ωB97M-V/SMD//B3LYP-D4 predicts that the Si–H bond-breaking reaction of SiGe with HF in aqueous media (cluster model: Si(GeH3)F2–H) (explicit solvation by 3 further H2O, 1 mol dm⁻³ etchant, by an associative mechanism) (remark: this method missed its lab check) has a free energy of activation ΔG_act (25 °C, max. rise from reactants or any prior minimum) of 56.1 kJ mol⁻¹, a log10 of the pseudo-first-order Eyring rate constant per bond in s⁻¹ at 25 °C and 1 mol/L etchant of 3.0 and a common logarithm of the per-bond second-order rate constant k2 in L mol⁻¹ s⁻¹ (Eyring theory, 25 °C, infinite dilution) of 3.0.
r2SCAN+rVV10 predicts that TiCl4 adsorbed on fluorinated rutile GeO2(110) with 5.6 terminal and 5.6 bridging F per nm² (non-dissociative adsorption, θ = 0.93 nm⁻²) has a shortest adsorbate-surface Ti(ads)···F(surf) contact (non-bonded) of 3.10 angstrom and a largest change in d(Ti–Cl) from the free to the adsorbed molecule of 0.012 angstrom.
harmonic transition-state theory on r2SCAN+rVV10//rev-vdW-DF2 gives the F-transfer step from adsorbed SiH2F to the Rh(211) surface, SiH2F* → SiH2* + F* (remark: the same calculation in rev-vdW-DF2 missed its lab check on barriers; a bond is so stretched that an adsorbate may be little more than its pieces; only an estimate, as no saddle converged; the slab's lower magnetic state isn't used) a log10 of the forward rate constant in s⁻¹ at 200 °C of -0.4, a log10 of the forward rate constant in s⁻¹ at 300 °C of 1.8 and a log10 of the forward rate constant in s⁻¹ at 400 °C of 3.4.
r2SCAN with HSE06 band edges gives P on As's site in CuAu-ordered GaAlAs2 in P-4m2 (an ordered alloy) a sole stable charge state of 0.00 e.
a collision-limit estimate on ωB97M(2)//PBE0-D3(BJ) with Lindemann falloff gives the gas-phase reaction CH3C(CH3)O → CH3CO + CH3 (remark: not checked against measurements) a log10 of the upper limit to the rate constant in s⁻¹ at 300 °C in 100 Pa of N2 of -13.5.
ωB97M-V//ωB97X-D3(BJ) gives gaseous Hf(SH)⁻ (rearranged, anion of: (sulfanyl)hafnium) a 2S+1 (ground state) of 1.
r2SCAN+rVV10 predicts that an unsupported 8-cation-layer (010) slab cleaved from ferroelectric o-HfO2 (Pca21) (c-axis polarization, substitution of 2 F for one O on both sides of the slab (2 per side, cell area 26 Å²)) (remark: not checked against measurements; the k-mesh can miss a band edge) has an ionization energy averaged over both surfaces of 7.60 eV, an E_vac − E_CBM averaged over both faces of 2.86 eV and a calculated band gap (counting any surface states) of 4.74 eV.
PBEsol gives O impurity at an interstitial site in the Σ75 asymmetric GB of fcc Ir, θ = 52.2°, (3 -4 0)/(2 -11 10) (rank 1 among 132 sites, lowest MLIP energy first, solute density 0.9 nm⁻²) (remark: not checked against measurements) an impurity segregation energy from the most stable site in the iridium bulk (negative if the impurity is bound) of -2.33 eV.